Simulation summary

* F2 adsorbed on bare Ge(100), with buckled dimers (p(2×2)), coverage 0.78 per nm², reacted: split into 2 × F (on Ge), 1 F-F bond opened: RPBE-D3//r2SCAN+rVV10 (remark: the same calculation in r2SCAN+rVV10 missed its lab check) reactive adsorption energy relative to the gas-phase molecule (negative = exothermic) -6.86 eV
* trimethylindium on clean Mo(110), coverage 0.89 per nm², reacted: split into InCH3 (on Mo) and 2 × CH3 (on Mo), 2 In-C bonds opened: rev-vdW-DF2 (remark: the same calculation in r2SCAN+rVV10 missed its lab check; other products may be lower) reactive adsorption energy relative to the gas-phase molecule (negative = exothermic) -4.01 eV
* ClF3 adsorbed on hydroxylated monoclinic ZrO2(-111), with 4.5 bridging OH per nm², coverage 0.75 per nm², reacted: split into FCl (on O) and 2 × F (on Zr), 2 Cl-F bonds opened: rev-vdW-DF2//r2SCAN+rVV10 (remark: not checked against measurements; other products may be lower) reactive adsorption energy relative to the gas-phase molecule (negative = exothermic) -2.76 eV
* adsorbed XeF2 on TMS-capped α-cristobalite SiO2(101), 2.4 O-TMS/nm² and 2.4 OH/nm², coverage 0.61 per nm², reacted: split into Xe (unbound), F (on Si) and CH3F (with CH3 from the surface, unbound), 2 Xe-F bonds opened: HSE06-D3//r2SCAN+rVV10 (remark: not checked against measurements; one of several forms of this termination; other products may be lower) reactive adsorption energy relative to the gas-phase molecule (negative = exothermic) -5.52 eV
* EtCOOH adsorbed on bare θ-TaN(0001), ending in Ta, coverage 1.12 per nm², reacted: split into C3H5 (on Ta), O (on Ta) and OH (on Ta), 2 C-O bonds opened: vdW-DF2 (remark: the same calculation in r2SCAN+rVV10 missed its lab check; the surface is metastable, as it has a lower form; other products may be lower) reactive adsorption energy relative to the gas-phase molecule (negative = exothermic) -7.22 eV
* MoO2Cl2 adsorbate on a clean TiSi2(001) substrate (C54 phase), coverage 0.64 per nm², reacted: split into MoO2Cl (on Si and Ti) and Cl (on Ti), 1 Mo-Cl bond opened: optB88-vdW (remark: not checked against measurements; the thin slab distorts; the surface is metastable, as it has a lower form; other products may be lower) reactive adsorption energy relative to the gas-phase molecule (negative = exothermic) -5.34 eV
* SiH4 on clean TiC(100), coverage 0.82 per nm², reacted: split into SiH3 (on C and Ti) and H (on C), 1 Si-H bond opened: vdW-DF2 (remark: the same calculation in r2SCAN+rVV10 missed its lab check; other products may be lower) reactive adsorption energy relative to the gas-phase molecule (negative = exothermic) -1.13 eV
* O3/(2×1)-O/W(110) with half a monolayer of threefold-site O, coverage 0.88 per nm², reacted: split into 3 × O (on W), 2 O-O bonds opened: r2SCAN+rVV10 (remark: not checked against measurements) reactive adsorption energy relative to the gas-phase molecule (negative = exothermic) -13.77 eV
* ZrCp(NMe2)3 adsorbed on TiN(111), with a full layer of O in the places of the next N, and H on one O in three, coverage 0.62 per nm², reacted: ZrC11H24N3 (with H from the surface, unbound): r2SCAN+rVV10 (remark: not checked against measurements; an idealized termination; other products may be lower) reactive adsorption energy relative to the gas-phase molecule (negative = exothermic) -1.97 eV
* SiCl4 on GaN(0001) carrying F at a 3:4 ratio to the top Ga atoms, coverage 0.95 per nm², reacted: split into SiCl3 (on F) and Cl (on Ga), 1 Si-Cl bond opened: HSE06-D3//r2SCAN+rVV10 (remark: not checked against measurements; the slab has an unscreened polarization field; other products may be lower) reactive adsorption energy relative to the gas-phase molecule (negative = exothermic) -1.78 eV
* WF6 adsorbed on bare monoclinic HfO2(-111), coverage 0.76 per nm², reacted: split into WF5 (on Hf and O) and F (on Hf), 1 W-F bond opened: ωB97M-V//r2SCAN+rVV10 (remark: not checked against measurements; other products may be lower) reactive adsorption energy relative to the gas-phase molecule (negative = exothermic) -3.13 eV
* NO adsorbate on Si(111) with a complete Si–H termination layer, coverage 0.87 per nm², reacted: its N on 2 Si, inserted into a surface bond, and in the surface 1 Si-Si bond opened: HSE06-D3//r2SCAN+rVV10 (remark: not checked against measurements; other products may be lower) reactive adsorption energy relative to the gas-phase molecule (negative = exothermic) -0.28 eV
* H2S adsorbed on bare C(100)-(2×1), symmetric-dimer reconstruction, coverage 0.99 per nm², reacted: split into SH (on C) and H (on C), 1 S-H bond opened: RPBE-D3//r2SCAN+rVV10 (remark: the same calculation in r2SCAN+rVV10 missed its lab check; other products may be lower) reactive adsorption energy relative to the gas-phase molecule (negative = exothermic) -2.57 eV
* acetylacetone (enol) adsorbed on hydroxylated bixbyite In2O3(111), with 3.4 bridging OH per nm², coverage 0.56 per nm², reacted: split into C5H7O2 (on In) and H (on O), 1 O-H bond opened: ωB97M-V//r2SCAN+rVV10 (remark: not checked against measurements; other products may be lower) reactive adsorption energy relative to the gas-phase molecule (negative = exothermic) -1.88 eV
* BuSH adsorbed on bare Ru(0001), coverage 0.99 per nm², reacted: split into C4H9S (on Ru) and H (on Ru), 1 S-H bond opened: r2SCAN+rVV10 (remark: this method missed its lab check; other products may be lower) reactive adsorption energy relative to the gas-phase molecule (negative = exothermic) -3.57 eV
* Ti(NMe2)4 adsorbed on β-Si3N4(0001) with 6.0 OH and 6.0 NH per nm², coverage 0.67 per nm², reacted: TiC8H25N4 (with H from the surface, on O): HSE06-D3//r2SCAN+rVV10 (remark: not checked against measurements; the surface is metastable, as it has a lower form; other products may be lower) reactive adsorption energy relative to the gas-phase molecule (negative = exothermic) -1.57 eV
* hexafluoroacetylacetone (enol) adsorbed on hydroxylated bixbyite Y2O3(111), with 3.1 bridging OH per nm², coverage 0.52 per nm², reacted: split into C5HO2F6 (on Y) and H (on O), 1 O-H bond opened: r2SCAN+rVV10 (remark: not checked against measurements; other products may be lower) reactive adsorption energy relative to the gas-phase molecule (negative = exothermic) -3.04 eV
* MoCl5 adsorbed on bare RuAl(110), coverage 1.00 per nm², reacted: split into MoCl4 (on Al and Ru) and Cl (on Al and Ru), 1 Mo-Cl bond opened: rev-vdW-DF2 (remark: the same calculation in r2SCAN+rVV10 missed its lab check; other products may be lower) reactive adsorption energy relative to the gas-phase molecule (negative = exothermic) -5.30 eV
* SiH2Cl2 adsorbed on bare β-Ga2O3(010), coverage 0.73 per nm², reacted: split into SiH2 (on O) and 2 × Cl (on Ga), 2 Si-Cl bonds opened: RPBE-D3//r2SCAN+rVV10 (remark: not checked against measurements; the surface is metastable, as it has a lower form; other products may be lower) reactive adsorption energy relative to the gas-phase molecule (negative = exothermic) -3.38 eV
* H2S/SrO-terminated tetragonal SrTiO3(001) (clean), coverage 0.83 per nm², reacted: split into SH (on Sr) and H (on O), 1 S-H bond opened: r2SCAN+rVV10 (remark: not checked against measurements; the real surface's reconstruction is left out; other products may be lower) reactive adsorption energy relative to the gas-phase molecule (negative = exothermic) -1.95 eV
* single O atom adsorbed on an a-Al2O3 slab bearing 7.2 OH per square nanometre, coverage 0.90 per nm², reacted: O2H (with OH from the surface, on Al): ωB97M-V//r2SCAN+rVV10 (remark: not checked against measurements; one small patch, and a learned potential made the glass; the surface is metastable, as it has a lower form; other products may be lower) reactive adsorption energy relative to the gas-phase molecule (negative = exothermic) -1.80 eV
* W(CO)6 adsorption complex on clean Co(0001), coverage 1.19 per nm², reacted: split into WC5O5 (on Co) and CO (on Co), 1 W-C bond opened: rev-vdW-DF2 (remark: the same calculation in r2SCAN+rVV10 missed its lab check; other products may be lower) reactive adsorption energy relative to the gas-phase molecule (negative = exothermic) -2.81 eV
* Si(OEt)4 adsorbed on bare anatase TiO2(101), coverage 0.52 per nm², reacted: split into SiC6H15O3 (on O and Ti) and C2H5O (on Ti), 1 Si-O bond opened: rev-vdW-DF2//r2SCAN+rVV10 (remark: not checked against measurements; other products may be lower) reactive adsorption energy relative to the gas-phase molecule (negative = exothermic) -1.88 eV
* (dimethylamino)trimethylsilane adsorbed on clean Ti(0001), coverage 0.84 per nm², reacted: split into SiC5H14N (on Ti) and H (on Ti), 1 C-H bond opened: rev-vdW-DF2 (remark: the same calculation in r2SCAN+rVV10 missed its lab check; the program warned about an electronic state; other products may be lower) reactive adsorption energy relative to the gas-phase molecule (negative = exothermic) -2.73 eV
* H2S/r-GeO2(110) (clean), coverage 0.93 per nm², reacted: split into SH (on Ge) and H (on O), 1 S-H bond opened: HSE06-D3//r2SCAN+rVV10 (remark: not checked against measurements; depends on the slab's thickness) reactive adsorption energy relative to the gas-phase molecule (negative = exothermic) -1.65 eV